Task: estimate the r2SCAN ΔSCF result for a vacancy of Al in alpha-Al2O3 (R-3c) (charge -3, atom: Al with 6 O at 1.85 to 1.97 Å, 2.4 Å from the defect) (remark: such values missed their lab check, which had only other elements).
Answer: Al 2p core-level shift relative to the perfect crystal -1.65 eV, Al 2p BE shift due to initial-state effects, relative to the perfect lattice -1.69 eV and final-state term of the Al 2p CLS (referenced to the defect-free bulk) 0.04 eV

Q: What does HSE06 ΔSCF on r2SCAN geometries give for Os_Al in wurtzite aluminium nitride (P63mc, hexagonal) (charge +1, atom: Al with 4 N at 1.88 to 1.99 Å, 4.7 Å from the defect) (remark: such values missed their lab check, which had only other elements)?
A: The Al 2p core-level shift relative to the perfect crystal is 0.69 eV.